Q: What does PBEsol give for orthorhombic Ru2AsS in Pmm2, orthorhombic (at 10 GPa)?
A: The DOS within ~0.2 eV of EF is 0.556 states/eV per atom and the average Fermi velocity is 3.688 10⁵ m/s.